DFT results

| compound | symmetry | theory | calculated density [g/cc] | formation energy ΔEcp relative to the most competing phases [meV atom⁻¹] | E_coh per atom [eV per atom] | expt. |
|---|---|---|---|---|---|---|
| GaAsO4 | P2_1/c | DFT-r2SCAN | 6.08 | 23 | 4.47 | GaAsO4 (hexagonal, P3121): density 4.2 g/cm³ |